Computed values

Compound  Symmetry  Case  Theory  Density of states N(E) averaged over approximately EF ± 0.2 eV [states/eV per atom]
orthorhombic Au6Cu5  Immm  (001) surface plane, 5.9 Å film  HSE06 hybrid DFT  0.227
ZrTe3  P21/m  sheet, 2 layers  rVV10  0.326
TiNbNi2Zn2  -  (10-10) film, about 15 Å thick, with Pd for the outermost Ni  r2SCAN meta-GGA  0.655
hexagonal La2Ni3Ge  P-6m2  (11-20) surface plane, 8.2 Å film  r2SCAN meta-GGA  0.940
BaMgAgGa  R3m  (11-20) surface, 7.0 Å film  HSE03+SOC  0.676
tetragonal SrCaSi4  I-4m2  (100) surface plane, 8.6 Å film  r2SCAN+SOC  0.326
TiGe  -  (001)-oriented film, about 9 Å thick, with Hf for the outermost Ti  MS1  0.349
ScNiSn  -  (100)-oriented film, about 10 Å thick, with Ge for the outermost Sn  r2SCAN meta-GGA  0.525